First-principles data

Formula	Space group	Functional	Magnetic moment [μB/atom]
Si3(BO3)N3	P63/m	DFT-r2SCAN	0.0
K6ZrTi2O9	Cm	DFT-r2SCAN	0.0
Ba3CN3	P63/m	r2SCAN+rVV10	0.0
MgPtTe	F-43m	r2SCAN+rVV10	0.0
NaInSe2	Fdd2	r2SCAN+rVV10	0.0
AgTeO2(NO3)	Pbcn	r2SCAN+rVV10	0.0
BaIn2PbBi	I-4m2	DFT-r2SCAN	0.0
ordered K0.6Na0.4F	I4/mmm	DFT-r2SCAN	0.0